DFT results

Formula  Space group  System  Method  Remark  Result
Sn3GeSi10  Cm  neutral Si vacancy (site 6 of 10), 42-atom cell  DFT-PBEsol  -  DOS within ~0.4 eV of EF 0.198 states/eV per atom
low-temperature orthorhombic NaCN  Pmmn  (001) surface, 14.6 Å film  hybrid DFT (HSE06)  -  calculated energy gap 6.1 eV
Ta-Co compound TaCo3  No. 139  (100)-oriented surface, 7.2 Å slab  DFT-PBEsol  -  WF 4.7 eV
lanthanum yttrium scandium telluride (La3Y2ScTe6)  No. 12  neutral Sc_La (site 1 of 2), periodic cell with 36 atoms  DFT (LDA)  -  DOS within ~0.4 eV of EF 0.698 states/eV per atom
tantalum molybdenum nitride (TaMoN)  No. 129  La_Ta, substitution level 1/8  optB88-vdW  doubtful: it includes the strain energy of another functional's geometry  ΔE_sub 1.9 eV
Al3N2O6Sc3  No. 12  -  r2SCAN+rVV10  -  calculated widest gap in the density of states around EF 3.350 eV; calculated ε(lowest unoccupied) − ε(highest occupied) 3.350 eV
lanthanum manganese aluminum sulfide (La3MnAlS7)  No. 173  Zn_Mn, substitution level 1/4  PET-OMat-S (machine-learned potential)  not the ground state  ΔE_sub 0.0 eV
Sc-Ru-Pt compound Sc5Ru4Pt  No. 123  -  hybrid DFT (HSE06)  -  calculated energy gap 0.0 eV
Li3AgCd2Ge2Se6Te2  P1  -  evGW0@PBEsol  -  calculated energy gap 1.6 eV
AlGa3SSe3  No. 156  Te_Se (site 6 of 6), substitution level 1/18  GW (G0W0 from PBE)  -  calculated widest gap in the density of states around EF 1.865 eV; calculated ε(lowest unoccupied) − ε(highest occupied) 1.865 eV
MoS3SeW  -  two-dimensional structure  WC  -  calculated widest gap in the density of states around EF 1.808 eV; calculated ε(lowest unoccupied) − ε(highest occupied) 1.808 eV
Ni3In2Bi  P-6m2  neutral Ni-on-Bi antisite, 36-atom cell, from the pure elements  DFT-PBEsol  -  defect formation energy 0.8 eV